Simulation summary

hexafluorobutadiene adsorbed on bare bixbyite In2O3(111) (coverage 0.56 per nm², intact) was studied in r²SCAN+rVV10 (remark: electrons probably enter the slab's conduction band, so it's sensitive to the cell and method; a lower structure may have been missed; a bond of the surface opens), where its length of the shortest adsorbate-to-surface C-O bond equals 1.35 Å, its largest Δr(C–C) upon adsorption equals 0.193 Å and its largest change in d(C–F) from the free to the adsorbed molecule equals 0.069 Å.
Within r²SCAN+rVV10, hexafluorobutadiene adsorbed on hydroxylated rutile SnO2(110), with 4.7 terminal OH and 4.7 bridging OH per nm² (adsorbed without dissociation, 0.78/nm²) (remark: electrons probably enter the slab's conduction band, so it's sensitive to the cell and method; a lower structure may have been missed; a bond of the surface opens) is found to have a length of the shortest adsorbate-to-surface C-O bond of 1.29 Å, a shortest O-H···F hydrogen bond length, from surface H to acceptor F of 1.82 Å, a largest Δr(C–C) upon adsorption of 0.184 Å and a largest change in d(C–F) from the free to the adsorbed molecule of 0.109 Å.
Within vdW-DF2, C₂H₂ adsorbed on Ir(111)-(2×2)-O with 0.25 ML O in fcc hollows (adsorbed without dissociation, 0.98/nm²) (remark: a bond of the surface opens) is found to have a length of the shortest adsorbate-to-surface C-O bond of 1.27 Å.
Within r²SCAN+rVV10, 1,3-dimethylimidazol-2-ylidene adsorbed on TiN(111), with a full layer of O in the places of the next N, and H on one O in three (adsorbed without dissociation, 1.08/nm²) (remark: the search probably missed a loosely bound state; an idealized termination; at best metastable, as a reacted form is lower in r2SCAN+rVV10; a bond of the surface opens) is found to have a length of the shortest adsorbate-to-surface C-O bond of 1.27 Å, a largest change in d(C–N) from the free to the adsorbed molecule of 0.015 Å and a largest Δr(C–C) upon adsorption of -0.011 Å.